## a-Si3N4 with 4.3 NH2/nm² and 4.3 NH/nm², reaction Mo(CO)6 → MoC6O6(NH2)* (in which the surface's Si-N bond parts, with what it took from the surface in brackets) at a full inhibitor layer of 2,2,6,6-tetramethyl-3,5-heptanedione (enol) (bound by Hthd + NH2* → C11H19O2* + NH3; 1.7 per nm²), less one molecule per cell,, 1.16 nm² cell
r2SCAN+rVV10 results
remark: not checked against measurements; its edge-sharing tetrahedra may be unusually reactive; one patch of a glass that a learned potential made; the reference layer relaxed to a lower form; the slab has a lower form
TS energy relative to separated reactants: 0.96 eV
ΔE‡ (from the adsorbed state): 1.62 eV
inhibitor-induced shift in transition-state energy (inhibited minus uninhibited surface, each at its best site): -0.04 eV
reaction energy from the separated reactants to the adsorbed products: -0.55 eV

## bare Ru(0001) surface, reaction [C4H9S]* + Ru(cymene)(chd) → [C4H9S]Ru(cymene)* + chd (Ru(cymene)(chd) = (1,3-cyclohexadiene)(p-cymene)ruthenium) at a full inhibitor layer of butanethiol (bound by BuSH → C4H9S* + ½ H2; 5.7 per nm²), less one molecule per cell,, 1.57 nm² cell
optB88-vdW//r2SCAN+rVV10 results
remark: not checked against measurements; from a constrained structure, not a true saddle; its electronic state is in doubt
TS energy relative to separated reactants: 3.96 eV
ΔE‡ (from the adsorbed state): 5.04 eV

## SiOCH, modeled as methylated amorphous SiO2 with 2.8 Si-CH3 and 1.4 OH per nm², reaction O-H* + HfCl4 → O-HfCl3* + HCl at a full inhibitor layer of bis(dimethylamino)dimethylsilane (bound by SiMe2(NMe2)2 + H* → SiC4H12N* + C2H7N; 0.7 per nm²), 1.45 nm² cell
r2SCAN+rVV10 results
remark: not checked against measurements; one patch of a glass that a learned potential made; the slab may have a lower form
TS energy relative to separated reactants: 0.21 eV
ΔE‡ (from the adsorbed state): 0.69 eV
inhibitor-induced shift in transition-state energy (inhibited minus uninhibited surface, each at its best site): 0.50 eV
reaction energy from the separated reactants to the adsorbed products: -0.04 eV
reaction energy including product desorption, relative to the separated reactants: 0.32 eV

## bare Cu(111) surface, reaction [Cl]* + Ru(EtCp)2 → EtCp* + [Cl]Ru(EtCp) (Ru(EtCp)2 = bis(ethylcyclopentadienyl)ruthenium) at a full inhibitor layer of trichloro(propyl)silane (bound by Si(nPr)Cl3 → SiC3H7Cl2* + Cl*; 2.0 per nm²), less one molecule per cell,, 1.48 nm² cell
r2SCAN+rVV10 results
remark: not checked against measurements; a lower path may exist; from a constrained structure, not a true saddle; the products lie above the transition state
TS energy relative to separated reactants: 1.45 eV

## amorphous HfO2 with 6.7 OH per nm², reaction O-H* + HfCp2Me2 → O-Hf(C5H5)Me2* + CpH (HfCp2Me2 = bis(cyclopentadienyl)dimethylhafnium) at a full inhibitor layer of trimethoxy(propyl)silane (bound by Si(nPr)(OMe)3 + H* → SiC5H13O2* + CH4O; 2.5 per nm²), 1.19 nm² cell
optB88-vdW//r2SCAN+rVV10 results
remark: not checked against measurements; from a constrained structure, not a true saddle; one patch of a glass that a learned potential made; other bonds change too
TS energy relative to separated reactants: 3.06 eV
ΔE‡ (from the adsorbed state): 3.95 eV
inhibitor-induced shift in transition-state energy (inhibited minus uninhibited surface, each at its best site): 3.15 eV

## bare W(110) surface, reaction HfCl4 → HfCl3* + Cl* at a full inhibitor layer of isopropanol (bound by iPrOH → C3H7O* + ½ H2; 4.0 per nm²), less one molecule per cell,, 1.48 nm² cell
optB88-vdW//r2SCAN+rVV10 results
remark: not checked against measurements; an unconfirmed saddle
TS energy relative to separated reactants: -2.25 eV
inhibitor-induced shift in transition-state energy (inhibited minus uninhibited surface, each at its best site): 0.19 eV

## amorphous Al2O3 with 7.2 OH per nm², reaction [C2H5O]* + Mo(NtBu)2(NMe2)2 → NMe2* + [C2H5O]Mo(NtBu)2(NMe2) (Mo(NtBu)2(NMe2)2 = bis(tert-butylimido)bis(dimethylamido)molybdenum) at a full inhibitor layer of ethanol (bound by EtOH + OH* → C2H5O* + H2O; 5.4 per nm²), 1.11 nm² cell
ωB97M-V//r2SCAN+rVV10 results
remark: not checked against measurements; from a constrained structure, not a true saddle; one patch of a glass that a learned potential made; the constraint may raise the top; the products lie above the transition state; the slab has a lower form
TS energy relative to separated reactants: 0.79 eV

## native oxide of tungsten, modeled as amorphous WO3 with 4.1 OH per nm², reaction O-[C5H13O2Si]* + Ru(EtCp)2 → O-Ru(EtCp)* + [C5H13O2Si]EtCp (Ru(EtCp)2 = bis(ethylcyclopentadienyl)ruthenium) at a full inhibitor layer of trimethoxy(propyl)silane (bound by Si(nPr)(OMe)3 + H* → SiC5H13O2* + CH4O; 2.0 per nm²), less one molecule per cell,, 1.46 nm² cell
optB88-vdW//r2SCAN+rVV10 results
remark: not checked against measurements; from a constrained structure, not a true saddle; one patch of a glass that a learned potential made
TS energy relative to separated reactants: 3.93 eV
ΔE‡ (from the adsorbed state): 5.32 eV

## bare TiN(100), reaction Ru(EtCp)(dmpd) → Ru(EtCp)* + dmpd* (Ru(EtCp)(dmpd) = (2,4-dimethylpentadienyl)(ethylcyclopentadienyl)ruthenium) at a full inhibitor layer of bis(dimethylamino)dimethylsilane (bound by SiMe2(NMe2)2 → SiC4H12N* + C2H6N*; 1.1 per nm²), less one molecule per cell,, 1.78 nm² cell
optB88-vdW//r2SCAN+rVV10 results
remark: not checked against measurements; from a constrained structure, not a true saddle
TS energy relative to separated reactants: 1.14 eV
inhibitor-induced shift in transition-state energy (inhibited minus uninhibited surface, each at its best site): 1.16 eV